[r2SCAN+rVV10] PbI₂ (lead iodide) in Fd-3m: B_0 = 12 GPa; vs measured: PbI2 (P-3m1): bulk modulus 15.3 GPa